First-principles data

r2SCAN shifted to the HSE06 gap run on NaPuMoO8S (space group I-4) finished: onset of direct absorption at 1 per μm = 2.95 eV, calculated onset above band gap = 0.16 eV, onset of direct absorption at 10 per μm = 3.86 eV, direct absorption at 589 nm = 0.00 per μm, efficiency of an ideal solar cell 0.5 μm thick by direct absorption = 4.2 %